Crystal, Space group, Case, Method, γ_surf [J/m^2]
tetragonal ZrNbGa(100) surface, I4/mmm, 9.6 Å film, SevenNet-0 (machine-learned potential), 1.87